DFT results

formula & space group & case & functional & mean of the two principal surface stresses (tension positive) [N/m] \\
\hline
Ho3Co2Ge3 & Cmcm & (010) surface, ending in 2 Ho over 2 Ge & DFT (r2SCAN) & 1.2 \\
beta-ReCl$_4$ (0 1 0) surface & - & top layer 2 Cl, then 2 Cl & r2SCAN+rVV10 & 0.0 \\